compound & system & method & remark & result \\
\hline
thermal ALD of Rh on Rh(111) using RhCl3 and (CH3)2NNH2 & doses: 10 Pa for 2 s then 100 Pa for 10 s, with 5 s purges & a mean-field microkinetic model on r2SCAN+rVV10//rev-vdW-DF2 (worse than guessing on published processes) & this model missed its lab check; the slab's lower magnetic state isn't used; unlimited, CVD-like growth from an endless supply of gas & net Rh growth per cycle (300 °C) 0.70 atoms/nm² \\
thermal ALD of RhSi on Si-terminated MnP-type RhSi(011) (axes b < a < c) from RhCp(CO)2, then SiH2Cl2 & doses: 10 Pa for 2 s then 100 Pa for 10 s, with 5 s purges & a mean-field microkinetic model on optB88-vdW//rev-vdW-DF2 (worse than guessing on published processes) & this model missed its lab check; the model has no sink for the precursor's carbon, so any that stays limits growth; some by-products' volatility is assumed; no growth of RhSi, with solid SiC favoured; that may be false, as this functional puts deposition too far uphill & net Rh growth per cycle (100 °C) 0.00 atoms/nm²; net Si growth per cycle (100 °C) 0.00 atoms/nm² \\